Calculated properties

compound & system & theory & pair binding energy (positive means attraction) for F_{O}^+ + Sn_{Hf}^0 ⇌ (F_{O}–Sn_{Hf})^+ [eV] & pair binding energy (positive means attraction) for F_{O}^+ + Sn_{Hf}^2- ⇌ (F_{O}–Sn_{Hf})^- [eV] \\
\hline
baddeleyite-type hafnium dioxide & pair made of a Sn atom occupying a Hf lattice site and a F atom occupying an O lattice site & PBE0 & 0.09 & 0.89 \\